Computed values

With HSE06 hybrid DFT, we obtain for Ca2Ni3O8 (#12) (temperature: 300) a lattice thermal conductivity along the c axis at room temperature (BTE, HSE06) of 25.42 W/(m·K).
Calculations on IrBi2 (#14) with r2SCAN meta-GGA yield an enthalpy of formation of -0.06 eV per atom.